one-shot HSE06 on r2SCAN+rVV10 orbitals and geometries gives a substrate-free Hf0.5Zr0.5O2 film 7 cation layers thick, cut parallel to the (101) plane of the monoclinic P21/c crystal (Hf and Zr in alternate planes, bare) (remark: not checked against measurements) a surface formation energy (mean of both faces) of 1.64 J/m² and a ΔE_tot w.r.t. the bulk P21/c phase of 600.4 meV per cation. HSE06 on r2SCAN+rVV10 geometries gives a free-standing (100) film of 6 cation layers cut from non-polar orthorhombic (Pbcn) HfO2 (indexed on a 4.9 × 5.7 × 5.2 Å cell, with 1 × (O replaced by NH) on each face per 30 Å² cell) (remark: not checked against measurements) a surface formation energy (mean of both faces, relative to the crystal and free NH3 and H2O at 0 K) of 2.64 J/m², an energy with respect to the bulk monoclinic (P21/c) phase and isolated NH3 and H2O molecules at 0 K of 880.5 meV per cation, an energy of the parent bulk crystal relative to the bulk monoclinic (P21/c) phase of 65.5 meV per cation and a reaction energy ΔE per replacement of O with NH on the pristine film, consuming NH3 and releasing H2O (negative if favourable) of 1.292 eV. LDA on r2SCAN+rVV10 geometries predicts that an unsupported (101) nanosheet comprising 5 cationic layers of t-ZrO2 (P42/nmc) (indexed on a 3.6 × 3.6 × 5.2 Å cell, 2×1 cell, bare) (remark: not checked against measurements) has a surface formation energy (mean of both faces) of 1.41 J/m², a ΔE_tot w.r.t. the bulk P21/c phase of 455.1 meV per cation, an energy of the parent bulk crystal relative to the bulk monoclinic (P21/c) phase of 54.7 meV per cation and a magnitude of the vacuum potential step across the slab of 0.00 eV.